Simulation summary

r²SCAN predicts that CaZr2Zn9 (space group R-3m) has a log-log slope of magnetic moment versus volume of 0.73 and a B of 92.4 GPa.
r²SCAN predicts that Fe1 Sc6 Sn2 (space group P6̄2m, No. 189) has a log-log slope of magnetic moment versus volume of 0.93 and a B of 71.9 GPa.